Computed values

Compound & Functional & Structural energy difference relative to the P63/mmc form [meV atom⁻¹] \\
\hline
rutile (titanium dioxide) & DFT (r2SCAN) & -137.5 \\